First-principles data

compound; system; method; remark; binding energy to the surface (negative if bound) [eV]
CH₃CH₂OH adsorbed on the Ru(0001) surface precovered with 2.0 × 10^14 CH₂CHCHCH₂/cm²; 1.02 nm² cell; RPBE//rev-vdW-DF2; the same calculation in rev-vdW-DF2 missed its lab check on clean surfaces; 0.23